DFT results

InSc2Cu3O6 (C2/m, no. 12) / r²SCAN / transverse elastic wave velocity in the polycrystal: 2.844 km/s / Debye temperature derived from elastic moduli: 404.1 K
InZn3AgTe5 (P1, no. 1) / r2SCAN0 / computed Eg^dir: 2.641 eV
In3AlN2PAs (P1, no. 1) / PBEsol / mean atomic volume: 19 Å3/atom
Al2In2As3Sb (R3m, no. 160), +3% uniaxial strain along [1-100] / PBEsol (remark: without LO-TO splitting) / ω_max(Γ): 343 cm⁻¹
LuNaO2 (I41/amd, no. 141) / PBEsol / computed bandgap: 3.8 eV
Sn2PtCaSi (I4mm, no. 107) / HISS / lowest Γ-point phonon frequency excluding acoustic modes (imaginary reported as negative): 83.85 cm⁻¹
Pd2La2SiAs (P-6m2, no. 187) / PBEsol / mean atomic volume: 22 Å3/atom
β-Sn (I41/amd), +1% uniaxial strain along [100] / GFN1-xTB (tight binding) (remark: doubtful) / strain energy: -122.7 meV atom⁻¹ / σ (uniaxial, tension positive): -11.55 GPa